First-principles data

MgAg2SiTe4 in I-42m, (100) surface, 6.3 Å film
functional: DFT-r2SCAN
remark: doubtful: the cells may differ in a second way, such as a distortion that only some of them made, so their differences needn't come from the stated change
electron affinity: 3.51 eV